Simulation summary

low-density amorphous InGaZnO4 (4.75 g/cm³), O atom (neighbours Zn at 1.94 Å (which has 4 O), In at 2.05 Å (4 O), In at 2.14 Å (5 O); 2.69 Å from the defect) at an O vacancy holding one H (charge +1; as H on metal; the missing O was bonded to 3 In; nearest metals In at 2.0 Å, In at 2.2 Å, In at 2.3 Å, Ga at 3.2 Å and Zn at 3.6 Å) | LAK ΔSCF on r²SCAN geometries (remark: not checked against measurements; a learned potential made the glass; without the cell's charged background, about 0.2 eV higher per unit of positive charge) | O 1s core-level shift (CLS) from the mean O binding energy in the pristine film: -0.05 eV